Q: What does r2SCAN give for orthorhombic Li₂SbAsS₄ (space group Imma)?
A: The electron density of states mass is 1.2 m_e, the effective density of conduction states at 300 K is 3.4e+19 per cm³, the distance to the next conduction band is 0.10 eV, the hole mass is 1.0 m_e, the hole density of states mass is 2.9 m_e and the effective density of valence states at 300 K is 1.2e+20 per cm³.

Task: estimate the r2SCAN+U result for monoclinic Cr₂P₅O₁₅ (space group P2/c).
Answer: electron density of states mass 6.0 m_e, effective density of conduction states at 300 K 3.7e+20 per cm³, distance to the next conduction band of its spin 0.00 eV, distance to the conduction bottom of the other spin 2.51 eV, hole mass 17 m_e and hole density of states mass 8.4 m_e

Q: What does r2SCAN+rVV10 give for monoclinic C₉H₈ClCoN₃O₃ (space group Cc)?
A: The electron density of states mass is 9.7 m_e, the effective density of conduction states at 300 K is 7.6e+20 per cm³, the distance to the next conduction band of its spin is 0.00 eV, the distance to the conduction bottom of the other spin is 0.26 eV, the hole mass is 7.1 m_e and the hole density of states mass is 3.7 m_e.

Task: estimate the r2SCAN result for trigonal CdZnPdF₆ (space group P3̄1c).
Answer: electron density of states mass 29 m_e, effective density of conduction states at 300 K 3.9e+21 per cm³, distance to the next conduction band of its spin 0.04 eV, hole mass 20 m_e, hole density of states mass 19 m_e and effective density of valence states at 300 K 2.2e+21 per cm³

Q: What does r2SCAN+rVV10 give for tetragonal CuAl₅Te₈ (space group P4̄2m)?
A: The electron density of states mass is 0.47 m_e, the effective density of conduction states at 300 K is 8.1e+18 per cm³, the distance to the next conduction band is 0.12 eV, the hole mass is 0.89 m_e, the hole density of states mass is 3.2 m_e and the effective density of valence states at 300 K is 1.4e+20 per cm³.

Q: What does r2SCAN give for Pd2PuO6 (space group P-31m)?
A: The electron density of states mass is 11 m_e, the effective density of conduction states at 300 K is 9.4e+20 per cm³, the distance to the next conduction band of its spin is 0.24 eV, the hole mass is 8.5 m_e, the hole density of states mass is 7.1 m_e and the effective density of valence states at 300 K is 4.7e+20 per cm³.

Task: estimate the r2SCAN+U+rVV10 result for HgCrSbCl6 (space group P312).
Answer: electron density of states mass 11 m_e, effective density of conduction states at 300 K 8.7e+20 per cm³, distance to the next conduction band of its spin 0.00 eV, hole mass 3.8 m_e, hole density of states mass 3.4 m_e and effective density of valence states at 300 K 1.5e+20 per cm³

Task: estimate the r2SCAN+U result for triclinic Y₄NiMn₃O₁₂ (space group P1̄).
Answer: electron density of states mass 1.2 m_e, effective density of conduction states at 300 K 3.4e+19 per cm³, distance to the next conduction band of its spin 0.40 eV, distance to the conduction bottom of the other spin 1.28 eV, hole mass 1.2 m_e and hole density of states mass 1.5 m_e